Calculated properties

Q: What does r2SCAN+rVV10 give for one Ar atom in glassy HfSiO4 (site of lowest insertion energy in one supercell, nearest atom of the unperturbed glass 2.76 Å from its center, tightest contact Ar–O 2.81 Å, thermal motion neglected) (remark: a learned potential made the glass)?
A: The Bader charge of Ar is 0.00 e, the largest displacement of an atom of the glass is 0.10 Å and the strain energy of the glass is 0.05 eV.